{"formula": "TlCuS", "sg": "P4/nmm", "case": "sheet, 2 layers", "xc": "DFT-LDA", "electron affinity [eV]": 3.2}